Calculated properties

CdHgSeTe [R3m] by SCAN (remark: doubtful: it includes the strain energy of another functional's geometry) → formation energy from the elements -0.38 eV per atom
ZnCd2MgTe4 [I-4] by DFT (PBEsol) → formation energy from the elements -0.49 eV per atom
fluorite CdF2 [Fm-3m] by DFT (PBE) → formation energy from the elements -2.18 eV per atom; vs expt.: formation enthalpy = -700.4 kJ/mol (C1 (fluorite), 298.15 K)
BiSb3Te6 [Pm], two-dimensional (2D) nanosheet, 1L by PET-MAD-S 1.6+D3(BJ) (machine-learned potential) → formation energy from the elements -0.12 eV per atom
Al3YN4 [Cmmm] by DFT (PBEsol) → formation energy from the elements -1.27 eV per atom
AlIn5As5P [Pmm2] by r2SCAN meta-GGA → formation energy from the elements -0.42 eV per atom
ScGeBiTe4 [R3m] by MACE-MPA-0 (machine-learned potential) (remark: doubtful: it includes the strain energy of another functional's geometry) → formation energy from the elements -0.54 eV per atom
NbNO [I41md] by DFT (PBEsol) (remark: doubtful: it includes the strain energy of another functional's geometry) → formation energy from the elements -1.81 eV per atom
Mo5Ti [P2/m] by WC (remark: doubtful: it includes the strain energy of another functional's geometry) → formation energy from the elements -0.10 eV per atom
Na4SeO5 [P-1] by DFT (PBEsol) (remark: doubtful: it includes the strain energy of another functional's geometry) → formation energy from the elements -1.35 eV per atom
SnGe3Se4 [P21/m], two-dimensional (2D) nanosheet, 1L by DFT-LDA (remark: doubtful: it includes the strain energy of another functional's geometry) → formation energy from the elements -0.14 eV per atom
TaNb5O9Se3 [P31m] by MACE-MPA-0 (machine-learned potential) (remark: doubtful: it includes the strain energy of another functional's geometry) → formation energy from the elements -1.81 eV per atom